DFT results

SiC (Pnnm); GFN1-xTB (tight binding); calculated smallest direct gap 1.916 eV; vs experiment: SiC (cubic, F-43m): smallest direct gap = 6.0 eV (300 K)